## freestanding (101)-oriented HfO₂ thin film 10 cation layers thick, cut from the ferroelectric orthorhombic Pca2_1 phase, polar axis c, bare
r²SCAN+rVV10 results
remark: not checked against measurements; it may have no barrier to the lower form; only metastable
average cation Bader charge in cation layer 1 (counted from the positive polar surface): 2.56 e
average cation Bader charge in cation layer 2 (counted from the positive polar surface): 2.64 e
average cation Bader charge in cation layer 3 (counted from the positive polar surface): 2.65 e
average cation Bader charge in cation layer 4 (counted from the positive polar surface): 2.66 e
average cation Bader charge in cation layer 5 (counted from the positive polar surface): 2.66 e
average cation Bader charge in cation layer 6 (counted from the positive polar surface): 2.66 e

## free-standing Hf₀.₅Zr₀.₅O₂ slab (parent phase: tetragonal P42/nmc, orientation: (112), cation layers: 8), indexed on a 3.6 × 3.6 × 5.2 Å cell, Hf and Zr in alternate planes, with 1 H2O taken up on each face per 37 Å² cell
r²SCAN+rVV10 results
remark: not checked against measurements; it may have no barrier to the lower form; sensitive to the arrangement of H; only metastable
average cation Bader charge in cation layer 1 (counted from the surface with the higher vacuum level): 2.64 e
average cation Bader charge in cation layer 2 (counted from the surface with the higher vacuum level): 2.65 e
average cation Bader charge in cation layer 3 (counted from the surface with the higher vacuum level): 2.69 e
average cation Bader charge in cation layer 4 (counted from the surface with the higher vacuum level): 2.67 e
average cation Bader charge in cation layer 5 (counted from the surface with the higher vacuum level): 2.68 e
average cation Bader charge in cation layer 6 (counted from the surface with the higher vacuum level): 2.69 e